According to PBEsol, NiAl4Si (P4/mmm) has a density of states N(E) averaged over approximately E$_F$ ± 0.2 eV of 0.335 states/eV per atom. According to LDA, orthorhombic CoNiGeSi (Pmn2$_1$) has a theoretical band gap E$_g$ of 0.0 eV.